clean RuAl(110), surface Ru atom (bonded to 6 Al and 4 Ru, and to F and Si of the adsorbate; level with the adsorbate-free surface's top heavy atom) beside intact adsorbed SiF4, surface coverage 1.00 nm⁻² / RPBE ΔSCF on r2SCAN+rVV10 geometries (remark: its lab check passed, but had no case like this; partly dissociated, with a bond stretched by over 18%; its calibration, in a metal, may not carry over; at best metastable, as a reacted form is lower) / core-level Ru 3d5/2 binding energy (from the Fermi level, calibrated to one measured line) 278.60 eV
Ru(0001)-(2×2) with 0.25 ML of O in hcp sites, surface Ru atom (bonded to H and 9 Ru, and to C of the adsorbate; 1.2 Å below the adsorbate-free surface's top heavy atom) beside the adsorbed product of the step Ru(EtCp)2 → C14H17Ru* + H* (Ru(EtCp)2 dissociates at a C-H bond of an ethyl's CH3), surface coverage 0.99 nm⁻² / RPBE ΔSCF on r2SCAN+rVV10 geometries (remark: its lab check passed, but had no case like this; the product may have lower forms) / core-level Ru 3d5/2 binding energy (from the Fermi level, calibrated to one measured line) 279.61 eV / core-level Ru 3d5/2 binding-energy shift (relative to the substrate's own line) -0.39 eV